When Ir on Ge's site in Ge4Se3S (P-1) (an ordered alloy, on the 2i site with 1 S + 2 Se neighbours at a mean 2.53 Å) is calculated with DD-RSH-CAM (remark: a charge may not be stable), the zero-phonon line for electron capture in charge state +1 is 0.76 eV, the reorganization energy for electron capture by the q = +1 defect is 0.27 eV, the average phonon energy for electron capture in charge state +1 is 23 meV, the lower-bound Huang-Rhys factor for capture of an electron by the defect with charge +1 is 12.2, the classical ΔEb for nonradiative electron capture at charge +1 is 0.21 eV and the free-to-bound emission peak (radiative electron capture, initial q = +1) is 0.48 eV.

When the Li_Ti defect in tetragonal TiPbO3 is calculated with DD-RSH-CAM (remark: a charge may not be stable), the zero-phonon line for electron capture in charge state -2 is 3.10 eV, the reorganization energy for electron capture by the q = -2 defect is 1.19 eV, the average phonon energy for electron capture in charge state -2 is 44 meV, the lower-bound Huang-Rhys factor for capture of an electron by the defect with charge -2 is 27.3, the classical ΔEb for nonradiative electron capture at charge -2 is 0.76 eV and the free-to-bound emission peak (radiative electron capture, initial q = -2) is 1.91 eV.